First-principles data

Crystal, Space group, System, Method, Remark, Result
4H-ZnS, P63mc, "+1.6% uniaxial strain along [0001], other dimensions held", DFT (r2SCAN), -, mean nearest-neighbour distance 2.343 Å; shortest center-to-vertex distance in the Zn coordination polyhedron 2.342 Å; d_max from Zn to its first coordination shell 2.358 Å
SrIrNiP₂, I-4m2, with the lattice vectors of CaIrNiP₂, DFT (r2SCAN), -, "density of states within about 0.2 eV of the Fermi energy 0.617 states/eV per atom; direction-averaged Drude plasma frequency 3.367 eV; ħω_p,ab 2.970 eV; unscreened plasma frequency along c 4.047 eV; orientationally averaged ρλ figure of merit 16.97 10⁻¹⁶ Ω m²; resistivity–mean free path product in the basal plane 20.14 10⁻¹⁶ Ω m²"
FrPtCl₅F, Cm, -, DFT (r2SCAN), -, density of states within about 0.4 eV of the Fermi energy 1.203 states/eV per atom; highest zone-center phonon frequency of the computed cell 519.6 cm^-1
Cu₃NbSeTe₃, R3m, -, DFT (r2SCAN), -, conduction-band effective mass 0.99 m_e
TaS2, R-3m, -1.6% uniaxial strain along [1-100], rVV10, -, calculated band gap 0.0 eV
Ga₃Al₂N₃Sb₂, R3m, -, PET-OMAD-S (machine-learned potential), without LO-TO splitting, highest phonon wavenumber at q = 0 (without LO–TO splitting) 710 cm^-1
ZnIn2SiP4, I-42m, -, hybrid DFT (HSE06), -, density ρ 4.169 g/cc; mean nearest-neighbour distance 2.354 Å; length of lattice vector a 5.646 Å; lattice parameter c 11.17 Å; mean distance d_avg of the 4 nearest atoms from the In site 2.529 Å
MgZn₃S₂Te₂, C2, -, DFT (r2SCAN), -, conduction-band effective mass 0.17 m_e
Ti5WSb2, P-4m2, -, PET-OMat-S (machine-learned potential), without LO-TO splitting, highest phonon wavenumber at q = 0 (without LO–TO splitting) 317 cm^-1
GaAlTeSSe, P1, -, HISS, -, calculated band gap 2.1 eV
NbPd₃Zn₂, P4/mmm, -, r²SCAN+D3(BJ), -, density of states within about 0.2 eV of the Fermi energy 0.369 states/eV per atom
CsNaSeF₆, P312, -1% (0001) biaxial strain, PET-MAD-S 1.6 (machine-learned potential), -, average volume per atom 20 Å³/atom
Ra₂MgCaSe₄, P2/m, -, mTASK, -, conduction-band effective mass 0.44 m_e
ZrWS₂Te₂, P3m1, at 2 GPa, DFT-LDA, -, density of states within about 0.2 eV of the Fermi energy 0.566 states/eV per atom
CaSn₂Sb, P4/mmm, -, r²SCAN+D3(BJ), doubtful, average Fermi velocity 7.494 10⁵ m/s
GaSeH, P1, -, MACE-MPA-0+D3(BJ) (machine-learned potential), doubtful, average volume per atom 20 Å³/atom
WCu₆Sn, P4/mmm, -, DFT (PBEsol), -, E_form 0.2 eV atom⁻¹
MnCo₂Ga₃, P4/mmm, -, DFT (PBEsol), -, total magnetic moment per atom 0.4 μB per atom
CaPtSn₂Si, I4mm, -, HISS, -, density of states within about 0.2 eV of the Fermi energy 0.179 states/eV per atom
SrMgCu₂Zn₂, P-3m1, with the lattice vectors of SrMgAu₂Zn₂, DFT (PBEsol), without LO-TO splitting, highest phonon wavenumber at q = 0 (without LO–TO splitting) 220 cm^-1
BaSrZnMoO₆, F-43m, -, DFT-LDA, -, average volume per atom 12 Å³/atom
YScInGa, F-43m, -, DFT (PBEsol), -, C44 51.30 GPa; Hill-averaged Poisson ratio 0.341
CsAlS₂, Ama2, -, RS-DDH, -, calculated band gap 5.5 eV
AgSiP, R3m, -, DFT-LDA, -, calculated lowest direct band-gap energy E_dir 0.996 eV
ordered Sn₀.₅Ge₁.₅C, P3m1, at 7.5 GPa, DFT (PBEsol), without LO-TO splitting, highest phonon wavenumber at q = 0 (without LO–TO splitting) 687 cm^-1
CsLiOsO₄, I-4, -, MACE-MPA-0 (machine-learned potential), -, E_form -1.5 eV atom⁻¹
NaAuBaTeSe, P2, "-2.4% uniaxial strain along [010], other dimensions held", AM05, -, calculated band gap 2.1 eV
La₂PtGe₃, Imm2, with the lattice vectors of La₂PtSi₃, DFT (PBEsol), -, density of states within about 0.2 eV of the Fermi energy 0.449 states/eV per atom
TlHSiF₆, P1, -, DFT (PBEsol), -, calculated band gap 5.6 eV
Ti2Pd2Cu2InAl, P-4m2, -, DFT (PBEsol), -, E_form -0.5 eV atom⁻¹
Ag2In2SeSTe2, C2, -, r²SCAN+D3(BJ), doubtful: it includes the strain energy of another functional's geometry, E_form -0.4 eV atom⁻¹
Mg₄VSbAs₆, Cm, -, DFT (r2SCAN), without LO-TO splitting, highest phonon wavenumber at q = 0 (without LO–TO splitting) 345 cm^-1